DFT results

AlCdCuTe3 (Cm, no. 8); WC; calculated energy band gap: 0.51 eV
Sn7Ge4Si (P3m1, no. 156); PBEsol (remark: without LO-TO splitting); highest-frequency Γ mode without LO–TO splitting: 311 cm^-1